Relaxed structures from a DFT study of the reaction Si-O + H2 → Si-H + H-O of one molecule with one Si-O bond in amorphous SiOₓ with x = 1.5 (modelled as Si44O66)

They can include metastable forms, forms that only their symmetry keeps from distorting, and reference structures, such as a clean host or a free molecule. Many lattices were held, and may come from another functional. Learned potentials proposed many of the starting structures, and made any amorphous part.

A cell of the film with the gas or its products, at a minimum along the reaction's path (2 H, 66 O and 44 Si atoms), relaxed in r2SCAN+rVV10:
112
Lattice="12.0841 -0.2065 0.1246 -0.2069 12.0452 -0.0414 0.1246 -0.0413 11.9298" pbc="T T T"
Si 6.628 8.373 0.085
O 4.708 4.857 0.377
Si 9.537 11.298 0.44
Si 4.119 3.365 0.617
Si 3.169 8.434 0.752
O 10.628 3.831 0.889
O 2.551 3.494 1.004
Si 8.764 8.348 0.997
O 9.382 9.842 1.135
Si 0.629 7.17 1.196
O 1.001 5.616 1.363
O 9.7 0.405 1.58
O 1.881 8.09 1.669
O 4.988 2.763 1.843
Si 5.177 8.81 1.779
Si 1.689 4.337 2.097
O 11.411 7.337 2.18
Si 10.913 3.316 2.434
O 5.508 10.271 2.393
O 0.453 3.37 2.547
O 8.821 7.705 2.501
Si 10.033 1.21 2.94
O 5.819 7.65 2.884
H 6.803 7.717 2.944
Si 10.192 7.168 3.253
Si 5.536 3.067 3.367
O 3.669 11.871 3.409
O 5.944 4.628 3.63
O 8.661 1.535 3.73
O 3.969 6.18 3.68
Si 5.095 11.139 3.678
O 10.948 0.242 3.87
O 6.483 0.126 4.024
Si 2.836 5.019 3.988
Si 10.284 4.997 4.042
Si 5.631 6.206 4.091
Si 7.113 1.629 4.216
H 7.119 6.452 4.166
O 1.123 11.658 4.159
O 10.558 8.136 4.495
Si 2.762 0.251 4.562
O 2.634 1.854 4.606
Si 3.729 3.05 4.843
O 11.709 5.27 4.813
O 4.895 10.146 4.955
Si 11.755 11.747 4.955
O 9.154 4.636 5.187
Si 1.009 5.091 5.443
O 5.355 6.754 5.629
O 11.224 10.392 5.64
Si 10.712 8.88 5.919
O 0.099 1.018 6.019
O 3.094 11.77 5.973
O 0.825 3.59 6.06
O 10.375 2.678 6.394
Si 4.317 10.758 6.371
Si 7.195 2.259 6.503
O 4.06 3.188 6.451
Si 9.073 3.662 6.5
O 1.186 6.111 6.674
Si 11.893 2.268 6.768
O 7.514 7.939 6.832
O 7.936 10.509 6.765
O 11.803 8.117 6.888
Si 6.083 7.18 6.994
O 5.523 11.645 7.007
Si 8.672 9.069 7.08
O 2.365 8.375 7.202
O 7.911 1.012 7.347
Si 1 7.53 7.388
Si 7.046 11.614 7.547
Si 5.135 2.864 7.64
O 6.407 5.823 7.796
O 5.022 8.08 7.843
Si 3.718 9.056 7.781
O 9.223 4.484 7.9
O 12.095 2.142 8.361
O 4.493 1.76 8.683
Si 5.815 4.733 8.837
O 0.842 7.188 8.962
O 10.906 10.368 9.115
O 6.992 11.36 9.139
Si 9.562 9.365 9.244
O 3.436 9.589 9.279
Si 8.7 4.691 9.422
Si 0.483 1.685 9.635
O 7.159 4.222 9.643
O 8.798 6.287 9.703
O 2.091 1.9 9.819
O 4.75 5.5 9.813
Si 3.647 1.498 10.048
Si 11.85 11.242 10.136
Si 7.806 10.503 10.234
O 1.188 10.671 10.18
Si 9.928 7.309 10.292
O 9.635 3.854 10.446
Si 12.059 6.502 10.36
Si 2.783 10.514 10.423
O 3.7 -0.074 10.456
O 12.038 4.893 10.661
O 6.712 9.437 10.812
O 11.771 2.296 10.926
O 4.32 2.39 11.228
Si 11.052 3.714 11.221
Si 4.868 6.085 11.317
O 8.383 11.5 11.387
O 6.298 6.852 11.471
O 0.596 7.447 11.547
O 11.066 11.261 11.571
O 3.674 7.132 11.686
O 3.046 9.754 11.831
O 9.745 7.36 11.932

A cell of the film after the reaction (2 H, 66 O and 44 Si atoms), relaxed in r2SCAN+rVV10:
112
Lattice="12.0841 -0.2065 0.1246 -0.2069 12.0452 -0.0414 0.1246 -0.0413 11.9298" pbc="T T T"
O 4.643 4.804 0.248
Si 6.693 8.277 0.315
Si 9.605 11.241 0.45
Si 4.186 3.306 0.65
Si 3.204 8.483 0.658
O 10.614 3.888 0.88
O 2.644 3.345 1.137
Si 8.842 8.292 1.11
Si 0.761 7.099 1.21
O 9.391 9.819 1.191
O 1.209 5.555 1.296
O 9.761 0.374 1.565
O 1.976 8.079 1.645
Si 5.112 8.957 1.831
O 5.152 2.876 1.881
Si 1.731 4.258 2.122
O 5.405 10.527 2.197
O 11.573 7.168 2.268
Si 10.899 3.309 2.403
O 0.435 3.351 2.499
H 6.148 6.434 2.461
O 9.004 7.665 2.593
Si 10.054 1.203 2.919
Si 10.336 7.087 3.327
O 5.145 8.209 3.327
O 3.847 0.012 3.415
Si 5.591 3.13 3.456
Si 5.071 11.325 3.545
O 8.69 1.548 3.717
O 3.803 6.181 3.82
Si 5.456 6.282 3.763
O 10.959 0.262 3.886
O 5.922 4.666 3.888
O 6.491 0.224 3.976
Si 2.749 4.943 4.075
Si 10.263 4.913 4.069
H 4.963 8.807 4.093
O 1.127 11.681 4.159
Si 7.173 1.686 4.277
Si 2.737 0.326 4.563
O 10.745 8.03 4.574
O 2.569 1.916 4.659
O 4.878 10.274 4.812
Si 3.742 3.045 4.886
O 11.651 5.088 4.918
Si 11.758 11.745 4.964
O 9.091 4.526 5.163
O 6.009 6.878 5.192
Si 0.961 5.002 5.545
O 11.248 10.372 5.615
O 3.117 11.821 5.949
Si 10.775 8.863 5.953
O 0.096 0.977 6.067
O 0.846 3.53 6.223
Si 4.324 10.783 6.294
O 10.379 2.638 6.455
O 4.083 3.146 6.488
Si 9.081 3.629 6.537
Si 7.231 2.2 6.601
O 1.109 6.08 6.725
Si 6.244 7.129 6.754
O 7.936 10.458 6.803
Si 11.883 2.207 6.857
O 7.674 7.855 6.954
O 11.835 8.159 6.995
O 5.539 11.591 7
O 2.394 8.303 7.103
Si 8.752 9.059 7.12
Si 1.02 7.515 7.42
O 7.894 0.948 7.486
O 6.318 5.715 7.517
O 5.048 8.004 7.451
Si 3.764 8.997 7.608
Si 7.036 11.534 7.619
Si 5.156 2.848 7.68
O 9.279 4.553 7.867
O 12.062 2.055 8.447
O 4.513 1.765 8.731
Si 5.845 4.775 8.753
O 0.94 7.2 9.005
O 3.537 9.522 9.129
O 10.845 10.451 9.124
O 6.924 11.188 9.194
Si 9.584 9.356 9.274
Si 8.761 4.74 9.395
O 7.205 4.315 9.555
Si 0.502 1.655 9.726
O 4.874 5.649 9.733
O 8.87 6.322 9.726
O 2.112 1.895 9.893
O 1.207 10.607 9.94
Si 3.667 1.451 10.081
Si 11.876 11.213 10.14
Si 2.796 10.443 10.242
Si 0.039 6.7 10.253
Si 10.004 7.33 10.336
Si 7.799 10.407 10.316
O 3.5 11.899 10.301
O 9.666 3.855 10.407
O 12.075 4.876 10.642
O 11.786 2.289 10.998
O 6.76 9.397 11.065
Si 11.068 3.723 11.219
O 4.365 2.245 11.319
Si 4.916 6.095 11.29
O 8.485 11.466 11.357
O 6.348 6.804 11.598
O 3.733 7.151 11.641
O 0.65 7.405 11.58
O 11.165 11.134 11.618
O 2.949 9.71 11.663
O 9.823 7.375 11.974

A cell of the film with the gas or its products, at a minimum along the reaction's path (2 H, 66 O and 44 Si atoms), relaxed in r2SCAN+rVV10:
112
Lattice="11.9118 0.0779 0.0449 0.0777 11.8658 0.1888 0.0449 0.1892 12.0088" pbc="T T T"
O 3.536 1.689 0.164
O 10.444 9.326 0.224
O 1.776 11.576 0.246
Si 10.011 3.282 0.266
O 6.275 8.872 0.288
O 6.152 1.269 0.431
O 3.032 5.248 0.644
O 8.899 4.423 0.66
O 1.83 7.594 0.699
O 5.054 3.625 0.912
Si 7.334 9.914 1.046
Si 8.637 5.961 1.112
O 10.008 6.868 1.184
Si 6.424 0.083 1.522
Si 10.659 8.346 1.537
Si 1.967 10.687 1.605
Si 3.954 4.496 1.724
Si 1.09 8.511 1.82
O 3.594 10.476 1.782
O 0.699 2.742 1.97
H 0.329 5.52 1.958
Si 10.997 2.634 2.222
H 0.798 5.747 2.491
O 7.518 0.635 2.629
O 7.905 6.026 2.563
O 3.051 3.627 2.74
O 4.751 5.542 2.654
O 9.828 8.991 2.8
Si 4.607 11.259 2.809
O 10.757 1.191 2.947
O 1.474 11.56 2.897
Si 8.202 9.171 3.123
O 3.792 0.713 3.221
Si 1.716 2.883 3.248
O 10.516 3.824 3.251
O 1.662 8.147 3.32
Si 2.226 0.68 3.749
Si 7.608 7.043 3.812
O 4.89 10.244 4.065
Si 4.801 5.948 4.219
O 6.076 6.937 4.336
O 7.971 10.318 4.281
Si 8.099 11.951 4.285
Si 10.215 0.743 4.437
O 0.958 3.751 4.418
O 3.409 6.649 4.643
Si 11.285 4.196 4.655
Si 2.507 7.997 4.709
O 11.118 5.784 4.877
O 8.579 6.613 5.045
O 5.025 4.698 5.202
O 7.091 0.798 5.25
Si 3.976 9.733 5.331
O 11.235 11.436 5.28
Si 10.043 6.682 5.687
O 10.658 8.188 5.704
O 8.488 3.026 5.774
Si 10.093 2.627 5.851
O 1.42 7.893 5.926
O 3.877 2.472 5.962
Si 2.453 11.473 6.007
Si 7.106 2.213 6.098
Si 5.165 3.453 6.208
O 5.061 9.184 6.434
Si 0.236 10.863 6.511
Si 11.969 8.614 6.605
Si 3.128 1.436 6.976
O 9.974 6.139 7.216
O 10.508 2.216 7.375
O 7.059 1.888 7.689
O 1.913 2.271 7.685
O 5.164 3.919 7.781
O 11.591 11.643 7.933
Si 5.446 9.104 8.001
O 4.229 1.031 8.117
O 11.717 7.93 8.077
O 8.93 0.229 8.18
Si 10.441 0.863 8.27
O 7.039 9.314 8.309
Si 10.433 7.014 8.509
O 4.967 7.684 8.612
O 4.593 10.273 8.731
Si 7.605 0.935 8.849
O 9.194 7.937 8.93
Si 1.847 2.956 9.153
O 0.585 3.949 9.247
Si 4.747 3.994 9.339
Si 4.833 11.749 9.321
O 3.139 3.889 9.429
Si 8.057 8.9 9.542
O 6.435 11.899 9.551
O 10.812 6.023 9.709
O 10.729 1.331 9.794
O 5.236 5.412 9.912
O 8.149 1.76 10.134
Si 4.947 6.99 10.095
O 1.811 1.746 10.23
O 8.857 10.178 10.209
O 5.333 2.872 10.384
Si 11.947 5.098 10.377
O 3.481 7.223 10.74
O 3.943 11.855 10.658
Si 9.565 1.586 10.928
O 1.193 5.966 10.913
Si 2.725 0.869 11.227
Si 6.777 7.883 11.232
O 11.292 4.262 11.576
Si 2.401 6.596 11.763
Si 9.251 10.481 11.773
Si 5.07 2.515 11.96
O 7.685 6.776 12.012
O 9.64 12.058 11.981

A cell of the film after the reaction (2 H, 66 O and 44 Si atoms), relaxed in r2SCAN+rVV10:
112
Lattice="11.9118 0.0779 0.0449 0.0777 11.8658 0.1888 0.0449 0.1892 12.0088" pbc="T T T"
O 3.419 1.537 0.04
O 6.002 0.927 0.245
Si 9.857 3.282 0.219
O 6.152 8.763 0.379
O 8.742 4.369 0.724
O 5.086 3.304 0.84
O 3.413 5.302 0.84
O 1.79 7.323 0.934
O 9.933 6.856 1.024
Si 8.574 5.934 1.107
Si 7.308 9.758 1.067
Si 10.606 8.308 1.443
Si 1.903 10.538 1.527
O 3.523 10.297 1.733
Si 6.419 11.769 1.661
Si 4.201 4.259 1.777
O 0.762 2.894 1.875
Si 0.994 8.373 1.902
Si 11.051 2.87 2.125
O 7.391 0.646 2.505
O 8.038 6.066 2.622
O 5.307 4.972 2.723
O 9.837 8.963 2.744
O 1.406 11.528 2.737
O 3.149 3.543 2.773
H 4.054 7.4 2.801
Si 4.531 11.05 2.79
O 10.744 1.46 2.89
O 10.641 4.111 3.132
O 3.751 0.547 3.151
Si 1.746 2.857 3.196
Si 8.241 9.155 3.178
O 1.376 8.111 3.476
Si 2.166 0.598 3.629
O 3.841 6.888 3.597
Si 7.801 6.994 3.933
Si 7.973 0.203 3.976
O 4.719 9.99 4.032
Si 5.034 5.84 4.056
O 8.012 10.421 4.216
Si 10.126 0.992 4.338
O 0.98 3.701 4.389
O 6.299 6.733 4.459
Si 11.353 4.335 4.599
O 11.353 5.923 4.932
Si 2.16 7.823 4.911
O 7.04 0.956 5.112
O 8.768 6.462 5.118
H 2.313 6.4 5.244
O 11.184 11.741 5.198
O 4.642 4.909 5.311
Si 3.819 9.491 5.329
O 8.348 3.247 5.651
O 10.503 8.333 5.723
Si 9.957 2.855 5.766
Si 10.211 6.739 5.756
O 3.79 2.49 5.872
Si 2.383 11.418 5.903
Si 7.005 2.366 5.979
Si 4.993 3.559 6.162
O 1.159 8.259 6.152
O 4.953 8.961 6.404
Si 0.122 11.139 6.453
Si 11.673 8.974 6.69
Si 3.052 1.408 6.853
O 10.29 2.461 7.322
O 10.256 6.231 7.297
O 6.999 1.975 7.561
O 1.859 2.243 7.607
O 5.034 3.917 7.759
O 11.584 12.014 7.856
O 4.165 0.97 7.971
Si 5.345 8.935 7.972
O 8.884 0.328 8.119
Si 10.333 1.102 8.213
O 11.335 8.472 8.21
O 6.952 9.045 8.28
Si 10.48 7.153 8.623
O 4.568 10.199 8.61
Si 7.514 1.001 8.727
O 4.779 7.59 8.676
Si 1.773 2.848 9.109
O 0.561 3.896 9.246
O 9.02 7.58 9.158
Si 4.783 11.689 9.162
Si 4.662 3.901 9.329
O 6.385 11.878 9.352
O 3.068 3.743 9.461
Si 7.918 8.695 9.576
O 11.315 6.337 9.715
O 10.578 1.512 9.762
O 5.114 5.309 9.965
O 1.688 1.579 10.121
O 7.991 1.799 10.06
O 8.744 10.011 10.127
Si 4.772 6.883 10.151
O 5.279 2.719 10.284
Si 0.079 4.975 10.356
O 3.888 11.766 10.501
O 3.285 7.075 10.783
Si 9.382 1.582 10.892
Si 2.632 0.701 11.096
O 10.876 4.312 11.26
O 1.272 5.463 11.331
Si 6.603 7.78 11.296
Si 9.152 10.383 11.673
Si 4.99 2.262 11.829
O 9.467 11.982 11.812
Si 2.433 6.377 11.973
O 7.503 6.675 12.085
O 1.787 11.535 12.118
O 10.451 9.513 12.164

A cell of the film with the gas or its products, at a minimum along the reaction's path (2 H, 66 O and 44 Si atoms), relaxed in r2SCAN+rVV10:
112
Lattice="12.1691 0.0529 -0.1121 0.053 12.0625 -0.1557 -0.1116 -0.1557 11.8774" pbc="T T T"
Si 7.718 4.631 -0.095
O 0.765 0.734 0.145
O 2.282 6.108 0.059
O 2.842 11.175 0.3
O 3.173 1.682 0.661
O 5.545 7.376 0.733
Si 1.879 7.557 0.68
O 0.268 7.738 0.766
O 8.724 10.983 0.802
Si 2.137 0.501 1.007
Si 11.304 6.649 0.985
O 6.901 0.956 1.221
O 7.751 4.9 1.498
O 12.138 5.371 1.583
Si 7.902 11.938 1.808
O 10.206 7.152 2.061
O 2.491 7.689 2.18
Si 5.506 7.08 2.345
O 1.863 0.466 2.608
O 6.951 10.934 2.639
O 8.942 0.688 2.826
O 2.442 5.147 2.86
Si 7.312 5.65 2.885
Si 3.322 6.541 3.011
O 8.346 8.688 3.008
Si 0.805 5.138 3.073
O 5.727 8.557 3.062
Si 9.095 7.247 3.261
O 10.917 2.439 3.422
Si 7.005 9.506 3.396
O 6.836 4.476 3.948
O 0.521 6.495 3.934
Si 9.888 1.288 3.969
Si 12.114 3.361 4.075
Si 1.759 0.862 4.199
O 1.291 2.418 4.359
O 10.786 0.081 4.598
O 3.45 6.862 4.6
O 3.211 0.764 4.918
O 5.057 2.649 4.942
O 7.059 9.866 4.965
O 8.898 1.937 5.063
Si 6.026 3.929 5.251
Si 0.285 7.239 5.349
O 0.827 8.782 5.255
Si 10.125 7.204 5.376
Si 0.087 11.983 5.381
O 5.642 0.072 5.5
O 11.579 3.885 5.516
Si 4.561 1.266 5.653
O 5.146 5.169 5.824
O 9.692 5.713 5.937
Si 4.245 6.522 5.986
Si 6.396 10.846 6.084
O 7.083 3.363 6.344
O 5.215 7.787 6.322
O 9.515 8.385 6.335
Si 0.619 9.965 6.361
Si 8.416 2.459 6.511
O 1.137 6.483 6.505
Si 10.556 4.516 6.603
O 11.999 0.965 6.735
O 9.557 3.387 7.162
Si 5.187 9.176 7.248
O 2.012 10.272 7.153
O 4.38 1.469 7.267
O 11.701 9.496 7.356
O 9.419 10.812 7.394
O 8.194 1.203 7.492
Si 2.449 6.541 7.485
Si 10.094 9.331 7.538
Si 8.013 11.664 7.567
O 11.407 5.099 7.834
H 7.157 5.196 7.984
O 3.111 3.563 8.138
Si 3.031 9.472 8.152
O 2.004 1.143 8.254
Si 0.397 1.231 8.327
H 7.418 5.798 8.337
O 2.433 7.956 8.324
Si 3.362 1.99 8.413
O 12.09 2.738 8.698
Si 2.345 4.786 8.969
Si 0.081 4.269 9.102
O 7.805 8.11 9.159
Si 6.294 8.714 9.239
O 12.031 0.244 9.317
Si 9.393 8.287 9.491
O 3.041 10.166 9.631
O 10.022 6.831 9.788
Si 7.415 11.392 9.813
O 3.855 1.804 9.945
O 5.385 7.626 10.026
O 6.362 10.132 10.05
O 11.547 4.728 10.384
O 6.616 0.678 10.473
Si 12.076 11.76 10.678
O 9.569 9.196 10.839
O 0.649 10.262 10.773
Si 10.338 5.683 10.902
Si 3.34 5.235 11.036
O 6.536 5.433 11.04
Si 2.232 9.984 11.028
O 9.042 4.746 11.122
O 10.547 11.64 11.137
Si 5.298 6.482 11.167
Si 9.195 10.752 11.178
Si 4.102 2.224 11.512
O 7.254 2.926 11.564
O 2.425 8.489 11.572
O 3.834 3.817 11.704
Si 6.334 1.614 11.768

A cell of the film after the reaction (2 H, 66 O and 44 Si atoms), relaxed in r2SCAN+rVV10:
112
Lattice="12.1691 0.0529 -0.1121 0.053 12.0625 -0.1557 -0.1116 -0.1557 11.8774" pbc="T T T"
O 2.296 6.074 0.066
O 0.893 0.799 0.174
O 2.906 11.146 0.323
O 5.554 7.337 0.643
O 3.314 1.638 0.74
Si 1.87 7.515 0.691
O 8.721 10.967 0.722
O 0.262 7.659 0.81
Si 11.317 6.555 1.032
Si 2.239 0.482 1.051
O 6.934 0.964 1.232
O 7.714 4.818 1.42
O 12.148 5.283 1.638
Si 7.942 11.916 1.769
O 10.197 7.087 2.074
O 2.496 7.663 2.182
Si 5.512 7.052 2.258
O 1.937 0.389 2.646
O 7.027 10.903 2.631
O 9.01 0.663 2.75
Si 7.288 5.596 2.803
O 2.463 5.115 2.867
Si 3.34 6.513 2.99
O 5.747 8.531 2.965
Si 0.834 5.09 3.118
O 8.36 8.635 3.092
Si 9.074 7.161 3.263
O 10.916 2.466 3.399
Si 7.007 9.472 3.384
Si 9.883 1.31 3.92
O 6.778 4.471 3.905
O 0.52 6.458 3.948
Si 12.14 3.31 4.101
Si 1.766 0.772 4.234
O 1.28 2.321 4.356
O 10.759 0.121 4.601
O 3.451 6.838 4.577
O 3.2 0.737 4.997
O 8.842 1.968 4.962
O 4.983 2.723 4.989
O 6.926 9.829 4.958
Si 6.013 3.967 5.254
O 0.733 8.709 5.328
O 5.674 0.155 5.421
Si 10.074 7.045 5.386
Si 0.233 7.153 5.379
Si 0.031 11.911 5.394
O 11.635 3.77 5.575
Si 4.556 1.302 5.669
O 5.21 5.252 5.857
O 9.682 5.528 5.9
Si 4.214 6.547 5.984
Si 6.275 10.871 6.031
O 7.088 3.378 6.319
O 5.095 7.882 6.308
Si 8.385 2.411 6.445
O 9.371 8.143 6.375
Si 0.378 9.878 6.412
O 1.104 6.38 6.509
Si 10.565 4.381 6.625
O 12.014 0.875 6.767
O 9.566 3.241 7.158
H 7.204 7.742 7.224
Si 4.877 9.328 7.155
O 4.438 1.446 7.297
O 1.692 10.277 7.291
O 9.239 10.619 7.313
O 8.147 1.109 7.356
O 11.472 9.33 7.368
Si 2.411 6.5 7.489
Si 7.925 11.594 7.515
Si 9.863 9.132 7.591
O 11.356 5.002 7.877
O 2.057 1.076 8.236
O 3.122 3.519 8.152
O 7.369 7.966 8.152
Si 2.803 9.476 8.159
Si 0.451 1.151 8.336
O 2.326 7.919 8.322
Si 3.393 1.949 8.432
O -0.024 2.611 8.794
Si 2.336 4.74 8.97
Si 6.127 8.685 8.98
Si 0.082 4.187 9.119
O -0.064 0.146 9.479
O 2.938 10.137 9.646
Si 9.507 8.217 9.756
Si 7.518 11.312 9.772
O 10.402 6.855 9.863
O 5.42 7.562 9.914
O 6.672 9.893 9.929
O 3.862 1.762 9.972
H 8.199 7.812 10.306
O 11.562 4.56 10.432
O 6.598 0.492 10.528
O 9.99 9.371 10.827
Si 10.425 5.612 10.926
O 0.617 10.295 10.934
Si -0.044 11.779 10.878
O 9.017 4.822 11.028
Si 3.339 5.201 11.022
O 6.489 5.33 10.955
Si 5.302 6.442 11.076
Si 2.199 9.971 11.085
Si 9.347 10.829 11.159
O 10.595 11.867 11.254
O 7.345 2.849 11.442
Si 4.162 2.205 11.526
O 2.389 8.462 11.585
Si 6.39 1.563 11.735
O 3.851 3.793 11.702
Si 7.609 4.423 11.692
